DFT results

Task: estimate the rev-vdW-DF2 result for Al(CH3)Cl2 on Al/Ir-terminated IrAl(110).
Answer: minimum bond length from adsorbed-species aluminum to surface iridium 2.47 Å, shortest bond from adsorbate Al to surface Al 3.03 Å, minimum bond length from adsorbed-species chlorine to surface iridium 2.54 Å, minimum bond length from adsorbed-species chlorine to surface aluminum 2.44 Å, adsorbate Al–C bond length 1.95 Å and adsorbate C–H bond length 1.10 Å

Task: estimate the r2SCAN+rVV10 result for AlMe2(OiPr) adsorbed on bare Ir(111) (non-dissociative adsorption, θ = 0.98 nm⁻²) (remark: partly dissociated, with a bond stretched by over 18%).
Answer: min. d(Al–Ir), adsorbate Al to surface Ir 2.47 Å, min. d(C–Ir), adsorbate C to surface Ir 2.16 Å, min. d(O–Ir), adsorbate O to surface Ir 2.15 Å, largest Al-C bond length change, adsorbed minus free molecule 0.379 Å, largest Al-O bond length change, adsorbed minus free molecule 0.098 Å and largest C-O bond length change, adsorbed minus free molecule 0.024 Å